DFT results

mercury oxide (HgO) in P3221, #154, substitutional cobalt on the mercury site (Co(Hg)), doped with 16.7% cobalt
functional: r²SCAN+rVV10
c-axis lattice parameter: 8.663 Å
ΔV/V (per-atom volumes): -6.711 %